Calculated properties

HSE06-D3(BJ)//r²SCAN+rVV10 predicts that the etch step (*NH)(*O)2SiF + HF(g) + HF(g) → (*NH)(*O)SiF2 + *OH + HF(g) (HF breaking the Si-O back bond, with a second HF as the proton's relay; NH in place of one of the site's O neighbours) on OH-terminated SiO2(101) (α-cristobalite, single silanols, 4.9 OH nm⁻²) (simulation cell of 1.63 nm²) (remark: not checked against measurements; a better way to the gas may need less) has a desorption energy E_des of the volatile product of 0.47 eV.
RPBE//r²SCAN+rVV10 gives the reaction H* + H* → H2(g) (recombinative desorption) at neighbouring atoms of two dimers in one row (Si-H and Si-H) on Si(001)-(2×1) with no spectator adsorbates around the reaction site (A = 2.36 nm² per surface cell) (remark: not checked against measurements; a bare dimer is flat rather than buckled in some state; includes a rearrangement after desorption; the reference surface relaxed to a lower form) a desorption energy of the gas-phase product of -0.53 eV.